Sc4Os7Ge6 in Im-3m by r2SCAN, with independent particles => Im(ñ) of the film at 365 nm 2.65, refractive index n of the film at 365 nm 3.52
AgPtO2 in P2/m by r2SCAN => bulk modulus 141 GPa
Na5Pd2Tl5 in C2/m by r2SCAN => elastic shear modulus 9 GPa, Young's modulus 25 GPa
Nd4B4O11F2 in C2/c by r2SCAN+rVV10 => bulk modulus 158 GPa
LiCuAl2Se4 in I-4 by r2SCAN => volume 22.2 A^3/atom
MgBe3Te4 in P-43m by r2SCAN => total magnetic moment per atom 0.00 μ_B/atom
Ra2Mn2Bi2O in P63/mmc by r2SCAN+rVV10 => total magnetic moment per atom 0.00 μ_B/atom
Mg2Ge3O8 in C2/m by r2SCAN => high-frequency dielectric constant 3.28, minimum optical phonon frequency at q = 0 176 1/cm, frequency of the highest optical mode at the Γ point (LO–TO splitting included) 782 1/cm
Ag2ZnSiS4 in I-4 by r2SCAN => crystal density 4.37 g/cm³, energy relative to the most stable decomposition products -16 meV per atom, atomization energy per atom 3.58 eV per atom [observed: Ag2ZnSiS4 (monoclinic, Pc): density 4.366 g/cm³ (calculated from X-ray cell)]
ZrGe2 in Cmcm by r2SCAN => r2SCAN resistivity of a square wire of width 8 nm at room temperature, including any spin-orbit correction 41.1 μΩ cm, electron transport relaxation time τtr at room temperature (Drude model, r2SCAN, incl. any SOC correction) 14.3 fs, ρph(77 K) from Ziman's formula (r2SCAN, with any SOC correction) 3.52 μΩ cm, plasma frequency ωp (r²SCAN, with any spin-orbit correction) 3.57 eV, r2SCAN phonon-limited temperature coefficient of resistivity α at room temperature with any correction for spin-orbit coupling 0.371 % per K, electrical resistivity anisotropy ratio (max/min) 3.80
MnTaO4 in P-1 by r2SCAN => elastic shear modulus 82 GPa, Young's modulus 212 GPa
GeAs3S6 (11-26) in R3 by r2SCAN+rVV10 => γ_surf 0.24 J/m²